First-principles data

## IGZO (R3m), Sn on the Ga site, ordered approximant, net defect charge +1 e, 1×10²⁶ defects/m³, e-ph scattering omitted
r²SCAN + T-matrix and Boltzmann transport results
remark: this method missed its lab check on dopants that give free carriers; the defect's scattering is probably a little low; the real, disordered material conducts heat much less well
average phonon-defect relaxation rate 1/τ at 0.5 THz, force-constant change only: 0.0029 ns⁻¹
average phonon-defect relaxation rate 1/τ at 4 THz, force-constant change only: 11 ns⁻¹